Simulation summary

With HSE06@PBE, we obtain for a (10-10) film of Al6C3SeS2 (about 10 Å thick ({11-20} on the underlying hexagonal axes), with In for the outermost Al) a calculated direct band gap of 1.775 eV.